First-principles data

r²SCAN+D4 predicts that Ga₂IBr (P1̄) has a m*_DOS,e of 0.34 m_0, a smallest vertical gap to the next band up among states near the conduction band edge of 0.22 eV, an electron effective mass in the lightest direction of 0.09 m_0, a maximum directional electron effective mass of 1.03 m_0, an interband spacing to the next-higher band at the electron band edge of 0.28 eV and a valence-band DOS effective mass of 0.58 m_0. r²SCAN+rVV10 gives ZnAsSe3 (R-3) a m*_DOS,e of 0.54 m_0, an electron effective mass in the lightest direction of 0.24 m_0, a maximum directional electron effective mass of 2.77 m_0, an interband spacing to the next-higher band at the electron band edge of 0.46 eV, a valence-band DOS effective mass of 4.04 m_0 and a minimum eigenvalue of the hole effective-mass tensor of 0.57 m_0. r²SCAN+D3 predicts that antimony trichloride (Pnma) has a m*_DOS,e of 1.484 m_0, an electron effective mass in the lightest direction of 0.769 m_0, a maximum directional electron effective mass of 2.292 m_0, an interband spacing to the next-higher band at the electron band edge of 0.53 eV, a valence-band DOS effective mass of 3.649 m_0 and a minimum eigenvalue of the hole effective-mass tensor of 2.274 m_0. r²SCAN+rVV10 predicts that KCdSb (Pnma) has a m*_DOS,e of 0.06 m_0, an electron effective mass in the lightest direction of 0.05 m_0, a maximum directional electron effective mass of 0.11 m_0, an interband spacing to the next-higher band at the electron band edge of 0.29 eV, a valence-band DOS effective mass of 1.33 m_0 and a minimum eigenvalue of the hole effective-mass tensor of 0.64 m_0. r²SCAN predicts that lutetium oxybromide (P4/nmm) has a m*_DOS,e of 0.65 m_0, an electron effective mass in the lightest direction of 0.41 m_0, a maximum directional electron effective mass of 1.45 m_0, an interband spacing to the next-higher band at the electron band edge of 0.25 eV, a valence-band DOS effective mass of 1.92 m_0 and a minimum eigenvalue of the hole effective-mass tensor of 1.19 m_0. r²SCAN+rVV10 predicts that Ge₂HI (P3m1) has a m*_DOS,e of 0.11 m_0, an electron effective mass in the lightest direction of 0.04 m_0, a maximum directional electron effective mass of 1.39 m_0, an interband spacing to the next-higher band at the electron band edge of 2.27 eV, a valence-band DOS effective mass of 1.38 m_0 and a minimum eigenvalue of the hole effective-mass tensor of 0.57 m_0. r²SCAN gives stannite copper manganese tin selenide (I4̄2m) a m*_DOS,e of 0.08 m_0, an electron effective mass in the lightest direction of 0.10 m_0, a maximum directional electron effective mass of 0.11 m_0, an interband spacing to the next-higher band at the electron band edge of 1.38 eV, a valence-band DOS effective mass of 1.65 m_0 and a minimum eigenvalue of the hole effective-mass tensor of 0.91 m_0. r²SCAN gives NaSr2SbO (Pmma) a m*_DOS,e of 0.39 m_0, an electron effective mass in the lightest direction of 0.22 m_0, a maximum directional electron effective mass of 1.13 m_0, an interband spacing to the next-higher band at the electron band edge of 0.45 eV, a valence-band DOS effective mass of 1.38 m_0 and a minimum eigenvalue of the hole effective-mass tensor of 0.23 m_0.